First-principles data

Task: estimate the rev-vdW-DF2 result for the band of the Hf-Cl stretch of Cl bonded to Hf (mixed with the bend of OH bonded to C and Hf; one mode per cell) at the reacting site after the step O-HfCl3* + glycol → O-HfCl2(OCH2CH2OH)* + HCl (earlier: HfCl4 binds at O-H and loses Cl as HCl) on OH-terminated α-cristobalite SiO2(101) with 4.9 single Si-OH groups per nm² (1.6 nm² cell) (remark: the product may have lower forms).
Answer: mean length of the stretching bonds 2.364 Å

Task: estimate the r2SCAN+rVV10 result for the band of the C-H stretch of CH3 bonded to three Ru (one mode per cell) at the reacting site after the step AlMe2(OiPr) → AlMe(OiPr)* + Me* on bare Ru(0001) (1.0 nm² cell) (remark: the product may have lower forms).
Answer: mean length of the stretching bonds 1.116 Å and Cartesian force constant between the bond's two atoms (along the bond) 24.9 eV/Å²

Q: What does rev-vdW-DF2 give for the band of the Hf-O stretch of OH bonded to Hf (mixed with the motion of the slab's own bonds; torsion of OH bonded to Hf; one mode per cell) at the reacting site before the step O-H* + ZrCl4 → O-ZrCl3* + HCl on hydroxylated monoclinic HfO2(-111), with 2.3 terminal OH and 2.3 bridging OH per nm² (1.3 nm² cell)?
A: The mean length of the stretching bonds is 2.050 Å.

Task: estimate the r2SCAN+rVV10 result for the band of the Al-O stretch of O bonded to Al and two Zn (one mode per cell) at the reacting site after the step O-H* + O-AlCl2* → (O)2AlCl* + HCl (earlier: AlCl3 monomer binds at O-H and loses Cl as HCl) on amorphous InGaZnO4 with 6.9 OH per nm² (1.2 nm² cell) (remark: one small patch, and a learned potential made the glass; other bonds also changed, which the equation doesn't show; the product may have lower forms).
Answer: mean length of the stretching bonds 1.733 Å, Cartesian force constant between the bond's two atoms (along the bond) 18.5 eV/Å² and share of the named motion in the band 31 %

Q: What does r2SCAN+rVV10 give for the band of the Mo-N stretch of N bonded to Mo and Si (mixed with the Si-N stretch of N bonded to Mo and Si; twist of NH2 bonded to two Si; one mode per cell) at the reacting site before the step N-MoF5* + N2H4 → N-MoF4(NHNH2)* + HF (earlier: MoF6 binds at N-H and loses F as HF; one surface proton had also moved) on β-Si3N4(0001) with 6.0 NH2 and 6.0 NH per nm² (1.5 nm² cell)?
A: The mean length of the stretching bonds is 1.768 Å, the Cartesian force constant between the bond's two atoms (along the bond) is 31.6 eV/Å² and the share of the named motion in the band is 36 %.

Q: What does rev-vdW-DF2 give for the band of the N-C stretch of CH2 bonded to C and N (mixed with the N-C stretch of CH3 bonded to N; one mode per cell) at the reacting site after the step Si-H* + Hf(NEtMe)4 → Si-NEtMe* + HfH(NEtMe)3 on dimerized Si(100) slab (2×1 reconstruction, one terminal H per dimer atom) (1.2 nm² cell) (remark: the product may have lower forms)?
A: The mean length of the stretching bonds is 1.464 Å.